| Formula | Space group | Case | Functional | Remark | Result |
|---|---|---|---|---|---|
| C | Fd-3m, no. 227 | germanium-vacancy pair (Ge_C–V_C), charge +1, spin 1/2, about C2h symmetry, nucleus: C with 4 C at 1.53 to 1.56 Å, 1.53 Å from the atom with the most spin, mean of 2 alike | DD-PBE0 on HSE06 geometries | - | isotropic ¹³C hyperfine coupling a -7.29 MHz; axial ¹³C hyperfine coupling b (A∥ = a + 2b) 0.79 MHz; net spin on the atom (in its Voronoi cell) 0.000 electrons |
| non-crystalline Al2O3 confined between the (001) faces of two TaN electrodes | - | Al atom (bonded to 4 O at 1.75 to 1.85 Å; 3.4 Å into the amorphous Al2O3 from the electrode's outer plane) in a stack | LAK ΔSCF on r²SCAN geometries | atoms' shifts narrowly missed their lab check; one small model of the interface; the stack has a lower, rebuilt form; the oxide's binding energies are probably too high | core-level Al 2p binding energy (from the Fermi level, calibrated to one measured line) 76.49 eV |
| bare Rh(111) slab | - | Al atom (in C2H6Al; bonded to 2 C, and to 3 Rh of the surface) of the adsorbed product of the step AlMe3 → AlMe2* + Me*, coverage 1.01 per nm² | r²SCAN on r²SCAN+rVV10 geometries | the product may have lower forms | Bader charge of Al (ground state) 2.11 e; Bader charge of Al (with the core hole, counting its charge) 1.44 e; adsorbate's gain of Bader electrons with the core hole (which overstates the charge transfer) 1.45 |
| aqueous-phase Si–O bond scission by H3PO4 + H3O⁺ in the SiO2 model cluster Si(OSiH3)(OH)2-OSiH3 | - | 3 further explicit waters, etchant at 1 mol/L, its parts already together, associative path | ωB97M-V/C-PCM//B3LYP-D4 | this method missed its lab check | Gibbs energy barrier at 25 °C (largest rise from the reactants or any minimum reached first) 80.5 kJ/mol; log10 of the Eyring rate per bond in s⁻¹ (25 °C, 1 mol/L of preassociated etchant) -1.3 |
| HfZrO4 | Pc | Rh on Hf's site, net spin 1 μB at charge 0 and 0 μB at charge -1 | r²SCAN + one-dimensional multiphonon theory with HSE06 coupling | the host also self-traps holes; from an extrapolated curve; other routes probably dominate; depends on where the coupling is taken; such values missed their lab check badly, and real capture can be far faster | direct multiphonon capture cross-section at 300 K (hole capture at charge -1) 9.2e-16 cm² |
| O-O-bond-conserving cleavage of the Si-N bond of Si(NH2)(OH)2-NHSiH3 by anionic HO2⁻ in water (cluster model of silicon nitride) | - | 3 further explicit waters, etchant at 1 mol/L, associative path | ωB97M-V/SMD//B3LYP-D4 | this method missed its lab check; a deeper minimum may come first, from which it would be higher; ωB97M-V's Si-N barriers are far below those from measured etch rates | Gibbs energy barrier at 25 °C (largest rise from the reactants or any minimum reached first) 39.1 kJ/mol; log10 of the Eyring rate per bond in s⁻¹ (25 °C, 1 mol/L of etchant) 5.9; log10 of the second-order Eyring rate constant per bond in L mol⁻¹ s⁻¹ (25 °C, dilute limit) 5.9 |
| reaction Ru(tmm)(CO)3* → Ru(tmm)(CO)2* + CO* on Al-terminated RuAl(100) precovered with 14.9 Al per nm² | - | 1.61 nm² cell, tmm: trimethylenemethane | harmonic transition-state theory on optB88-vdW//rev-vdW-DF2 | the same calculation in rev-vdW-DF2 missed its lab check on clean surfaces' barriers; the surface itself rearranges; an adsorbed state may be short-lived; the saddle has no imaginary mode on a rigid slab; the layer is metastable; may be too fast, as any rise to the separated fragments isn't counted | log10 of the forward rate constant in s⁻¹ (200 °C) 12.4; log10 of the forward rate constant in s⁻¹ (300 °C) 12.4; log10 of the forward rate constant in s⁻¹ (400 °C) 12.5 |
| single Na atom adsorbed on the bare (001) surface of W2N in the tetragonal β-Mo2N structure | - | - | transition-state theory on r²SCAN+rVV10 with rev-vdW-DF2's prefactor | this method missed its lab check on barriers; the slab's magnetism may be an artefact; the surface is metastable, as it has a lower form | rate per path of hopping in the easiest direction (25 °C) 1.5e+09 s⁻¹; rate per path of hopping in the easiest direction (100 °C) 6.6e+09 s⁻¹; rate per path of hopping in the easiest direction (250 °C) 3.5e+10 s⁻¹; rate per path of hopping in the easiest direction (400 °C) 8.9e+10 s⁻¹ |
| β-Si3N4 | - | silicon-silicon pair (Si_N–Si_N), charge +1, spin 1/2, on the N site with 3 Si at a mean 1.73 Å and the N site with 3 Si at a mean 1.73 Å, about C3 symmetry, nucleus: Si with 4 Si at 2.20 to 2.43 Å, part of the defect and with the most spin | HSE06 | this charge is never the stable one; the isotropic part lacks core polarization | principal ²⁹Si hyperfine value (smallest in size) 8.13 MHz; principal ²⁹Si hyperfine value (middle in size) 8.13 MHz; principal ²⁹Si hyperfine value (largest in size) -126 MHz |
| homogeneous gas reaction WOF4 + GeH3 → WOF3 + GeH3F (abstraction route) | - | - | transition-state theory with Eckart tunneling on PW6B95-D3(BJ)//ωB97X-D3(BJ) | not checked against measurements; strong spin-orbit coupling is left out | log10 of the rate constant in cm³ molecule⁻¹ s⁻¹ (100 °C, high-pressure limit) -13.3; log10 of the rate constant in cm³ molecule⁻¹ s⁻¹ (200 °C, high-pressure limit) -13.2; log10 of the rate constant in cm³ molecule⁻¹ s⁻¹ (300 °C, high-pressure limit) -13.1; log10 of the rate constant in cm³ molecule⁻¹ s⁻¹ (400 °C, high-pressure limit) -13.0 |
| 4H-SiC | P6_3mc, no. 186 | ruthenium in an interstitial position, 4H polytype, charge -1, spin 1/2, about C1 symmetry, nucleus: Si with 3 C at 1.85 to 1.96 Å and 1 Ru at 2.16 Å, 2.16 Å from the atom with the most spin | PBEsol on HSE06 geometries | - | net spin on the atom (in its Voronoi cell) 0.038 electrons |
| F-modified Al(111) (7.3 F nm⁻² added to the bare surface) | - | recoil ejection of AlF from the surface, kick along the outward normal to the group AlF as a whole with ligands that it shared with its neighbours, which has 7 Al-Al and 1 F-Al bonds to the surface and whose Al lies 4.69 Å below the highest atom, 0.83 nm² cell at 0 K | r²SCAN molecular dynamics | not checked against measurements | outward kinetic energy left to the AlF once it has escaped (estimated after a recoil of 5.364 eV) 0.12 eV; outward kinetic energy left to the AlF once it has escaped (estimated after a recoil of 5.659 eV) 0.36 eV; outward kinetic energy left to the AlF once it has escaped (estimated after a recoil of 6.135 eV) 0.83 eV |
| loss of a C atom from CH2C* to the Al-terminated Ni2Al3(10-11) surface, leaving CH2* + C* | - | - | harmonic transition-state theory on rev-vdW-DF2 | this method missed its lab check on barriers | log10 of the forward rate constant in s⁻¹ (200 °C) -4.5; log10 of the forward rate constant in s⁻¹ (300 °C) -1.4; log10 of the forward rate constant in s⁻¹ (400 °C) 0.8; log10 of the backward rate constant in s⁻¹ (300 °C, per site at unit coverages) -4.9 |
| amorphous In-Ga-Zn oxide (In:Ga:Zn = 4:1:1) | - | O atom (neighbours Ga at 1.84 Å (which has 5 O), In at 2.09 Å (5 O), In at 2.17 Å (6 O)), defect-free, quenched sample 6, 1 eV broadening, energy scale calibrated to ZnO's measured peak | LAK with a full core hole on r²SCAN geometries | such values missed their lab check; a learned potential made the glass | onset of the O K-edge absorption (where the cross-section reaches 0.25 Mb) 531.76 eV; centroid of the O K-edge absorption (over 528 to 548 eV) 538.42 eV; peak energy of the O K-edge absorption (1st of 2 peaks) 533.5 eV; peak energy of the O K-edge absorption (2nd of 2 peaks) 539.1 eV |
| α-cristobalite SiO2(101) surface with 4.9 single silanol groups per nm² | - | C atom (in C4H10GaO3; bonded to 2 H, C and Ga; one of 2 alike) of the adsorbed product of the step O-GaEt2* + O3 → O-GaEt(CH2CH2-OOOH)* (earlier: GaEt3 binds at O-H and loses Et as C2H6), coverage 0.61 per nm² | HSE06 ΔSCF on r²SCAN+rVV10 geometries | its lab check passed, but had no case like this; the product may have lower forms | core-level C 1s binding energy (from the vacuum level of the adsorbate-free surface, calibrated to one measured line) 289.44 eV |
| a-InGaZnO (In:Ga:Zn = 1:2:1) | - | Zn atom (bonded to 4 O; 3.29 Å from the defect) at interstitial H (charge +1; as a hydroxyl; nearest metals Ga at 2.5 Å, In at 2.7 Å, In at 3.0 Å, Zn at 3.0 Å and Ga at 3.1 Å) | r²SCAN | such values missed their lab check; a learned potential made the glass | quadrupole coupling C_Q of ⁶⁷Zn 28.7 MHz; field-gradient asymmetry η 0.18 |
| gas-phase oxidative addition of HBr to Ru(C6H6) to form RuH(C6H6)Br | - | - | ωB97M-V//ωB97X-D3(BJ) (ωB97X-V for some structures) | this method missed its lab check on transition metals' reaction enthalpies | reaction enthalpy at 298 K -237.2 kJ/mol; Gibbs energy of reaction at 100 °C and 1 bar -187.1 kJ/mol; Gibbs energy of reaction at 200 °C and 1 bar -173.1 kJ/mol; Gibbs energy of reaction at 300 °C and 1 bar -159.0 kJ/mol; Gibbs energy of reaction at 400 °C and 1 bar -144.8 kJ/mol |
| a-InGaZnO (In:Ga:Zn = 3:2:1) | - | O atom (neighbours In at 2.07 Å (which has 6 O), In at 2.16 Å (6 O), In at 2.18 Å (6 O); 2.43 Å from the defect) at an O vacancy holding one H (charge -1; as H on metal; the missing O was bonded to 2 In and 1 Ga; nearest metals Ga at 1.7 Å, In at 1.8 Å, In at 2.2 Å, Ga at 3.1 Å and Ga at 3.4 Å) | HSE06 ΔSCF on r²SCAN geometries | not checked against measurements; a learned potential made the glass; it may ionize in a larger cell; metals trap two of the electrons, and in HSE06 such forms are almost never as stable as charge +1; without the cell's charged background, about 0.2 eV higher per unit of positive charge | core-level O 1s binding-energy shift (relative to its element's mean in the defect-free film) -0.92 eV |
| supported Bi_5 cluster on W(110) with a half-monolayer (2×1) adlayer of O in 3-fold hollows | - | lowest heaped or upright form | r²SCAN+rVV10 | - | shortest Bi-Bi distance within the cluster 3.01 Å; shortest distance to a surface O atom 2.89 Å; net Bader charge on the cluster 0.42 e; net Hirshfeld spin moment on the cluster 0.0 μB; adhesion energy against the free cluster frozen in this shape (positive if bound) 6.96 eV |
| bare Co(0001) slab | - | F atom (bonded to W) of intact adsorbed WF6, coverage 1.19 per nm² | RPBE ΔSCF on r²SCAN+rVV10 geometries | its lab check passed, but had no case like this; partly dissociated, with a bond stretched by over 18% | core-level F 1s binding energy (from the Fermi level, calibrated to one measured line) 683.80 eV |
| O monovacancy close to the am-SiO2/beta-Ga2O3(-201) heterointerface | - | 1.7 Å into the β-Ga2O3 from interface 1, total charge 0, reaction: the O vacancy + H2 → 2 H on its cations | r²SCAN | one path at one site in one model; the start was held apart, and is no minimum; not checked against measurements | energy of the initial state relative to the neutral site alone and H2 in the gas 1.30 eV |
| an N vacancy with added 2 H near the interface of Al2O3 on GaN(0001) | - | 1.5 Å into the GaN from interface 1, the Ga face, (0001), of GaN against Al2O3 | HSE06 | one site in one model; the passivant doesn't stay bonded at the defect; the defect moves or rebonds away from this site; includes a wider rearrangement of the stack; its depth differs with its charge; this method missed its lab check | transition level above valence band of GaN (+5/+3) 1.40 eV; transition level above valence band of GaN (+3/+1) 1.95 eV |
| (-111) surface of monoclinic HfO2, hydroxylated with 2.3 terminal and 2.3 bridging OH per nm² | - | reaction O-H* + ZnMe2 → O-ZnMe* + CH4 (first ligand exchange), 1.31 nm² cell | HSE06-D3(BJ)//r²SCAN+rVV10 | r2SCAN+rVV10 missed its lab check on barriers; the reference surface relaxed to a lower form | activation barrier (from the adsorbed state) 1.05 eV; transition-state energy (relative to the separated reactants) -0.40 eV; reverse barrier (from the adsorbed products) 1.29 eV; overall barrier (largest rise from any state to a later one, desorption included) 1.05 eV |
| reaction Co(tmeda)Cl2* → Co(CH3N(CH3)CH2CHN(CH3)CH3)Cl2* + H* on Si-terminated CoSi2(111) precovered with 5.4 CH3 per nm² | - | 1.49 nm² cell, tmeda: tetramethylethylenediamine | RPBE//rev-vdW-DF2 | the surface itself rearranges; the clean surface was searched harder than the layer; only an estimate, as no saddle converged; the clean surface's value is doubtful | energy of the transition state less that on the clean surface, both relative to the gas 0.96 eV |